DFT results

Mo₃C₂ (P4/mbm, No. 127) by r²SCAN => density 9.397 g/cm³, mean distance to the nearest neighbour 2.247 Å, lattice constant a 6.112 Å, lattice constant c 2.951 Å, mean distance from the C site to its first shell of neighbours 2.233 Å
Ca₄Ni₄Si₃Ge (R3, No. 146) by r²SCAN => volume 19.2 Å³ per atom
Na₃SF (Pm3̄m, No. 221) by TM => energy of formation -1.76 eV per atom
TaV3B4 (Pm) by GGA-PBEsol => volume 9.5 Å³ per atom
Mg₂ZnAl (P4mm, No. 99) by r²SCAN => density of states within about 0.2 eV of the Fermi level 0.364 states/eV per atom, mean Fermi velocity 9.068 10⁵ m/s, energy relative to the P63/mmc structure -17.66 meV/atom
V₂RuPt₃Si₄ (P4̄m2, No. 115), P = 15 GPa by LAK => density of states within about 0.2 eV of the Fermi level 0.392 states/eV per atom, spin polarisation near the Fermi level -19.14 %, largest spin moment on one atom 1.582 μB
MnRh₅Ag₂ (I4/mmm, No. 139) by GGA-PBEsol (remark: not the ground state) => energy of formation 0.08 eV per atom
Sn₃Se₄ (Pbam, No. 55) by HSE => computed band gap 0.00 eV
Al2SeS, sheet, on the lattice of Ga2SeS by GLLB-SC => mean electron mass 0.58 electron masses
beta-tin selenide (Cmcm, No. 63), +3% (001) biaxial strain, out-of-plane dimension fixed by DFT-LDA (remark: doubtful: the gap is so narrow that the bands may be inverted) => hole mass (harmonic mean over directions) 0.112 m_e [lab value: unstrained SnSe (orthorhombic, Pnma): hole mass 0.15 m_e (density-of-states)]
CoPd2 (Cmcm), spins 90° spiral by DFT-LDA => density of states within about 0.4 eV of the Fermi level 1.659 states/eV per atom, largest spin moment on one atom 1.760 μB, energy relative to the parallel start 171.1 meV per Co atom
Pb₂Ge₃HgTe₆ (C2/m, No. 12) by HSE (remark: doubtful: it includes the strain energy of another functional's geometry) => energy of formation -0.15 eV per atom
Ba2SrAlO (P4/mmm), on the lattice of Ba2SrInO by GGA-PBEsol => bulk modulus 35 GPa
Co₄Mn₃Fe (Im3̄m, No. 229) by GGA-PBEsol => density of states within about 0.2 eV of the Fermi level 0.771 states/eV per atom, spin polarisation near the Fermi level 75.04 %, shear modulus (Hill average) 114.2 GPa, Young's modulus (Hill average) 292.6 GPa, largest spin moment on one atom 2.845 μB, Poisson's ratio (Hill average) 0.281
C₄H₇BrINS₂ (Cc, No. 9) by r²SCAN => mean electron mass 4.81 electron masses
SrLaPt2P2 (P-3m1), +1% biaxial strain in the (0001) plane by r²SCAN => volume 21.9 Å³ per atom